First-principles data

SnI2O6F2, Cl substituting for O (site 1 of 3) in a sheet, 1 in 18 | HISS (remark: doubtful) | ionization potential: 7.27 eV
SnGeSeTe (R3m), (0 1 0)-oriented surface, 6.3 Å thick film | HISS | calculated smallest direct gap: 0.879 eV
CaPdCd (Pnma), (0 0 1)-oriented surface, 8.4 Å thick film | DFT-r2SCAN | work function: 2.91 eV
Hf2CoGe2 (P4/mbm) | DFT-r2SCAN | volume: 16.3 Å³/atom
Nb2VAu (P4/mmm), (1 1 0)-oriented surface, 4.6 Å thick film | DFT-PBEsol | surface energy: 1.98 J/m2
Ga6PAs5 (C2), (1 0 0)-oriented surface, 17.9 Å thick film | DFT-r2SCAN | electron affinity: 4.00 eV
Ta5CN4 (P-6m2) | DFT-PBEsol | bulk modulus: 349 GPa
Ta3Mo (P-1), neutral tantalum vacancy (V(Ta)) (site 3 of 3), in the tantalum-rich limit, using a cell of 32 atoms | AM05 (remark: doubtful: it includes the strain energy of another functional's geometry) | formation energy: 3.92 eV
Y10In3Te3 (P-62m), neutral antisite indium on the yttrium sublattice (In(Y)) (next to 2 In, 3 Te and 10 Y), supercell of 32 atoms | SG4 | density of states within about 0.4 eV of the Fermi level: 0.785 states/eV per atom
CrRu5Si4 (P4/mmm), (101) surface, 8.5 Å film | DFT (LDA) (remark: not the ground state) | density of states within about 0.2 eV of the Fermi level: 0.731 states/eV per atom | largest spin moment on one atom: 2.135 μB
YbHg (Pm-3m), neutral Hg interstitial, 32-atom cell | r2SCAN+D4 (remark: doubtful: the average over energy may be far from the value at the Fermi level itself, and can even change the other way) | density of states within about 0.4 eV of the Fermi level: 4.743 states/eV per atom
rhombohedral LaNiO3 | PBEsol+DMFT | largest lasting moment of a d shell in the paramagnet: 0.539 μB | largest instantaneous moment of a d shell: 1.341 μB